First-principles data

| crystal | symmetry | functional | result |
|---|---|---|---|
| CdCaSrF₆ | No. 174 | HSE06 | computed Eg^dir 7.63 eV; computed fundamental gap including spin–orbit effects 7.32 eV |
| Zn₁₁Hg₉Se₁₆S₄ | No. 82 | G0W0 from r2SCAN (with r2SCAN's spin-orbit coupling added) | computed spin-orbit-corrected G0W0 minimum direct gap 1.21 eV; computed energy difference between the lowest direct and fundamental quasiparticle gaps (G₀W₀ including spin–orbit coupling) 0.00 eV |
| LiSiC(0001) surface | No. 164 | r²SCAN | work function 2.81 eV |
| SrNaP | No. 216 | r²SCAN | net spin moment 0.00 μB/atom |